First-principles data

* barium stannate (R3̄c): DFT (PBE) (remark: doubtful: it includes the strain energy of another functional's geometry) formation energy -2.2 eV per atom
* ZrWO5 (Amm2): DFT (PBE) formation energy -2.6 eV per atom